Computed values

PBE gives orthorhombic ordered Sn₀.₇₅Ge₀.₂₅O₂ in Immm, orthorhombic (+2.25% shear strain between [010] and [100]) a mean nearest-neighbour (NN) spacing of 1.987 Å, a shortest O–neighbor distance in the first coordination shell of 1.936 Å and a maximum first-shell O–neighbour separation r_max of 2.103 Å.
PBE gives orthorhombic ordered Ga₀.₅Al₀.₅P₀.₅Sb₀.₅ in Pmm2, orthorhombic (on the lattice of GaAlAsSb) a mean nearest-neighbour (NN) spacing of 2.545 Å and a mean distance d_avg of the 4 nearest atoms from the P site of 2.504 Å.
PBEsol gives a 2D sheet of CuCdAsBr a mean nearest-neighbour (NN) spacing of 2.491 Å, a vertical height h between the lowest and highest atoms of 4.164 Å, a unit-cell edge length a of 3.905 Å and a mean distance d_avg of the 7 nearest atoms from the Cd site of 2.859 Å.
PBE+D3(BJ) gives rhombohedral BiSbSTe₂ in R3m, rhombohedral (+2.4% biaxial strain in the (0001) plane, other dimensions held) a mean nearest-neighbour (NN) spacing of 2.957 Å, a shortest Bi–neighbor distance in the first coordination shell of 3.053 Å and a maximum first-shell Bi–neighbour separation r_max of 3.302 Å.